O at the Cu(111)/N-terminated wurtzite AlN(000-1) coincidence interface, most stable interstitial site that displaces no host atom, one solute atom per 0.72 nm², matched at 13:9 surface cells, rotated by 13.9°, AlN strained by -2.2% and -2.2% by r2SCAN (remark: not checked against measurements; an idealized interface, with no sites tried inside the AlN; the cell's two interfaces act on each other across the thin layer; a lower, rearranged form isn't counted) => ΔE_seg from a bulk Cu interstitial site (negative = attractive) -0.96 eV
H at the coherently matched interface of an h-BN bilayer with Cu(111), one solute per 0.66 nm² of interface, lattice-matched at 1:1 surface cells with a 0° twist, mismatch strain of 0.7% and 0.7% taken up by BN by RPBE+D4 (remark: not checked against measurements; an idealized interface, with no sites tried inside the BN) => min E_seg vs. interstitial solute in bulk Cu (E_seg < 0: segregation favored) -0.51 eV